Computed values

Calculations on the (S$_\text{N}$ + V$_\text{Ga}$) complex in alpha-GaN (charge +1, spin 3/2, about C3v symmetry, nucleus: Ga with 4 N at 1.94 to 1.98 Å, 4.95 Å from the atom with the most spin) with DD-PBE0 on HSE06 geometries (remark: the ground state is unsure; the isotropic part lacks core polarization) yield a ⁶⁹Ga isotropic hyperfine coupling of -2.41 MHz and a ⁶⁹Ga anisotropic hyperfine parameter b (A∥ = a + 2b) of 0.20 MHz.